Calculated properties

a-InZnO (In:Zn = 5:1), In atom (bonded to 5 O; 3.39 Å from the defect) at an O vacancy holding one H (charge +1; as H on metal; the missing O was bonded to 3 In; nearest metals In at 2.0 Å, In at 2.3 Å, In at 2.3 Å, Zn at 3.0 Å and In at 3.4 Å) / r2SCAN (remark: not checked against measurements; a learned potential made the glass; without the cell's charged background, about 0.2 eV higher per unit of positive charge; with the core hole its sign may differ) / initial-state In 1s binding-energy shift (relative to its element's mean in the defect-free film) 0.30 eV / initial-state In 1s binding-energy shift (relative to the same atom without the defect) 0.02 eV
Hf$_{0.75}$Zr$_{0.25}$O$_{2}$ in the antipolar orthorhombic Pbca structure with a non-compensated O vacancy content of 6.25% (per O site), zero stress, one Hf$_{24}$Zr$_{8}$O$_{60}$ special quasirandom structure (SQS) / HSE06 on r2SCAN+rVV10 geometries (remark: not checked against measurements) / energy relative to the polar Pca21 phase -13.9 meV per formula unit
free-standing HfO$_{2}$ slab (parent phase: polar orthorhombic Pca21, orientation: (010), cation layers: 6), polar axis c, 2×1 cell, bare, doped with 2 Y for Hf and 1 O vacancy per 53 Å² cell, dopants in the outermost cation layer at the face with the higher vacuum level before doping / LDA on r2SCAN+rVV10 geometries (remark: not checked against measurements) / solution energy (taking up bixbyite Y2O3 and giving off monoclinic HfO2) -0.329 eV per Y / change on doping in the vacuum-level step (face with the higher vacuum level before doping minus face with the lower vacuum level before doping) -1.65 eV
bare (10$\bar{1}$0)-oriented GaN surface, ordered monolayer of the sulfonic acid C18H38O3S (R-SO3H → RSO3* + H*, R = octadecyl, H* on a surface anion), Γ = 2.43 molecules nm⁻², 2/cell / BEEF-vdW on rev-vdW-DF2 geometries (remark: this kind of calculation missed its lab check; such changes were mostly too negative) / change in work function on coating (the step in the vacuum level, with no band bending) -0.35 eV
carborundum (F$\bar{4}$3m, No. 216), Mg_Si at the C-core Lomer edge dislocation, Burgers vector 1/2⟨110⟩, line along ⟨110⟩, glide plane (001), core structure: 5/7 ring, one defect per 12.3 Å of line / r2SCAN (remark: not checked against measurements; the crystal between the cell's cores is strongly sheared) / transition level above the bulk valence band (-1/-2, at the core) 0.87 eV / transition level above the bulk valence band (+1/0, in the bulk) 0.21 eV / transition level above the bulk valence band (0/-1, in the bulk) 0.53 eV / transition level above the bulk valence band (-1/-2, in the bulk) 1.00 eV
gaseous Pd(acac)2, name: bis(acetylacetonato)palladium / G0W0@ωB97X-D3(BJ)//ωB97X-D3(BJ) (remark: not checked against measurements) / binding energy of occupied level 7 (counted from the highest, with levels of like energy grouped) 9.9 eV / binding energy of occupied level 8 (counted from the highest, with levels of like energy grouped) 10.6 eV / binding energy of occupied level 9 (counted from the highest, with levels of like energy grouped) 11.0 eV / binding energy of occupied level 10 (counted from the highest, with levels of like energy grouped) 12.1 eV / binding energy of occupied level 11 (counted from the highest, with levels of like energy grouped) 12.3 eV / binding energy of occupied level 12 (counted from the highest, with levels of like energy grouped) 12.9 eV
Ti_Sn-doped Zn$_{2}$SnO$_{4}$ (P$_{4122}$) at 12.5% site fraction, 1.5×10²¹ Ti/cm³, neutral dopants on a regular lattice, r2SCAN cell of the dopant-free crystal, SOC off / r2SCAN (remark: not checked against measurements) / mean energy of the second-lowest Ti d level in the conduction band (above the valence band edge) 5.66 eV / bottom of the second-lowest Ti d level in the conduction band (above the valence band edge) 5.23 eV / top of the second-lowest Ti d level in the conduction band (above the valence band edge) 6.05 eV / filling of the second-lowest Ti d level in the conduction band 0.0 % / share on Ti of the second-lowest Ti d level in the conduction band 42 %
reaction Ru(Me-amd)2(CO)2(g) + 4 H2O(g) → Ru(s) + 4 HCN(g) + 6 CO(g) + 11 H2(g), Me-amd: N,N'-dimethylacetamidinate / CCSD(T) with measured sublimation enthalpies / reaction enthalpy at 298 K 11.28 eV